Computed values

formula & space group & system & method & remark & surface energy σ [J m-2] & measured \\
\hline
SnGeO4 & Cmmm & (100) surface, 6.5 Å film & SevenNet-l3i5 (machine-learned potential) & - & 0.76 & - \\
(11-20) ordered CdS₀.₇₅Se₀.₂₅ surface & P3m1 & film thickness 4.2 Å & AM05 & doubtful: it includes the strain energy of another functional's geometry & 0.28 & - \\
hawleyite (cadmium sulfide) & - & (110) slab, film thickness 8.4 Å & PBE+D3(BJ) & doubtful: it includes the strain energy of another functional's geometry & 0.53 & - \\
(11-20) Be₂Co₄GaGe surface & R-3m & film thickness 5.8 Å & PET-OMat-S (machine-learned potential) & - & 1.94 & - \\
(10-10) ZrTa₂C₃ surface & P-3m1 & film thickness 8.3 Å & DFT-r2SCAN & - & 3.72 & - \\
Ag & Fm-3m & (110) surface, 8.5 Å film & CHGNet 0.3.0 (machine-learned potential) & - & 0.63 & Ag (Fm-3m): mean surface energy 1.12 J/m² (at the melting point) \\
(100) magnesium oxide surface & P4₂/mnm & film thickness 8.3 Å & rigid-ion Morse (force field) & - & 0.93 & MgO (periclase, Fm-3m): surface energy 1.2 J/m² (single crystal, (100) face, 298 K, cleavage) \\
(101) ZnZr₂ surface & I4/mmm & film thickness 9.5 Å & PET-OMat-S (machine-learned potential) & - & 1.66 & - \\
TaGe2 & P6222 & (0001) surface, 11.3 Å film & optB88-vdW & doubtful: it includes the strain energy of another functional's geometry & 1.73 & - \\
(110) strontium hexaboride surface & Pm-3m & film thickness 5.9 Å & DFT-PBEsol & - & 2.97 & - \\
alpha-Sr2CrO4 & I4/mmm & (001) surface, 19.1 Å film & DFT-PBE & - & 0.57 & - \\
(010) titanium aluminide surface & C2/m & film thickness 13.2 Å & DFT-r2SCAN & - & 2.01 & - \\
(100) PtNiGe surface & Pmmn & film thickness 9.8 Å & PET-MAD-S 1.6 (machine-learned potential) & - & 1.28 & - \\
(100) TiNbO₄ surface & P-42₁m & film thickness 9.4 Å & DFT-PBE & doubtful: it includes the strain energy of another functional's geometry & 0.66 & - \\
(11-20) MgS₂ surface & R-3m & film thickness 21.9 Å & DFT-r2SCAN & - & 0.68 & - \\
GaAlN2 & P4/mmm & (110) surface, 14.5 Å film & DFT (LDA) & doubtful: it includes the strain energy of another functional's geometry & 1.55 & - \\